Computed values

At the r²SCAN level, the CaLaAgSeS₂(011̄8) surface [R3m, No. 160] shows a specific surface energy of 0.43 J m⁻².
At the anisotropic Eliashberg theory in PBEsol level, Ti₃NbN₄ [P6₃/mmc, No. 194] shows a superconducting transition temperature from anisotropic Eliashberg theory of 12.8 K.
At the r2SCAN+D4 level, GaGeSe [R3̄m, No. 166] shows a rigidity modulus of 23 GPa and a modulus of elasticity in tension of 57 GPa.
According to r²SCAN, gallogermanate bromide sodalite (Na₄Ga₃Ge₃O₁₂Br) has an E_form of -1.99 eV/atom.
At the r²SCAN level, Nb₄C₃O₂ [C2/m, No. 12] shows a compression modulus of 239 GPa.
According to r2SCAN with the coupling to phonons, LaRuRh₂Si₂ [Imma, No. 74] (spin-orbit: if heavy) has a γ (r2SCAN, with SOC correction if any) of 7.28 mJ/(mol K²).
At the r2SCAN+rVV10 level, AlGeSe [R-3m] shows a theoretical direct gap E_g^dir of 1.16 eV.
According to Boltzmann equation in r2SCAN+rVV10, ordered W₀.₅Mo₀.₅TeS [Pmc2₁, No. 26] (temperature: 300) has an average lattice thermal conductivity at room temperature from the Boltzmann transport equation with r2SCAN of 24.88 W/(m K), a κ_lat along the lowest-conductivity axis (T = 300 K, r2SCAN+rVV10) of 3.75 W/(m K), a κ_ph anisotropy ratio (max/min, 300 K, r2SCAN-BTE) of 10.75, a mean phonon Γ/ω (r2SCAN+vdW, 300 K) of 0.3 % and an off-diagonal fraction κ_OD/κ_L at room temperature (BTE, r2SCAN) of 0.00 %.